Computed values

Q: What does HSE06 on r2SCAN geometries give for an O atom (bonded to 2 In and 1 Ga; 3.51 Å from the defect) at interstitial H (charge -1; as H on metal; nearest metals Zn at 1.8 Å, In at 1.9 Å, Zn at 2.5 Å, In at 3.4 Å and Zn at 3.5 Å) in amorphous InGaZnO4 (cooled at 3 K/ps) (remark: such values missed their lab check; a learned potential made the glass; usually not the lowest form at this charge; includes a lasting rearrangement of the glass)?
A: The ¹⁷O QCC (C_Q) is 5.80 MHz.